According to ωB97M-V//ωB97X-D3(BJ), the gas-phase dissociation SnH3Br⁻ → SnH2Br⁻ + H (remark: not checked against measurements) has a ΔE of dissociation at 0 K of 1.23 eV.

At the ωB97M-V//ωB97X-D3(BJ) level, the gas-phase dissociation PCl2⁺ → PCl⁺ + Cl (remark: not checked against measurements) shows a ΔE of dissociation at 0 K of 3.93 eV.

According to ωB97M-V//ωB97X-D3(BJ), the gas-phase dissociation Bi(OMe)⁻ → Bi⁻ + OCH3 (remark: not checked against measurements) has a ΔE of dissociation at 0 K of 2.36 eV.

According to ωB97M-V//ωB97X-D3(BJ), F⁺ loss from the rearranged gas-phase NbF5(OH2)⁺ ion to give NbF4(OH2) (remark: not checked against measurements) has a ΔE of dissociation at 0 K of 11.03 eV.

According to ωB97M-V//ωB97X-D3(BJ), I loss from VI3⁺ to give VI2⁺ in the gas phase (remark: not checked against measurements; includes a large, rough spin-orbit shift; unsure, as CCSD(T) disagrees) has a ΔE of dissociation at 0 K of 1.79 eV.

According to ωB97M-V//ωB97X-D3(BJ), Cl loss from SnCl2(NH3)⁺ to give SnCl(NH3)⁺ in the gas phase (remark: not checked against measurements) has a ΔE of dissociation at 0 K of 1.57 eV.

At the ωB97M-V//ωB97X-D3(BJ) level, the gas-phase dissociation C2H5Cl⁻ (in loosely held pieces) → CH2ClCH2⁻ (as loosely held pieces) + H (parent molecule: chloroethane) (remark: not checked against measurements) shows a ΔE of dissociation at 0 K of 1.51 eV.

According to ωB97M-V//ωB97X-D3(BJ), the gas-phase dissociation Ir(C5Me5)(C2H4)2⁻ → Ir(C5Me5)(C2H4)⁻ + C2H4 (remark: not checked against measurements; more diffuse functions might bind the anion more; the ion is at best metastable; a dipole-bound anion wouldn't show in this basis) has a ΔE of dissociation at 0 K of 0.64 eV.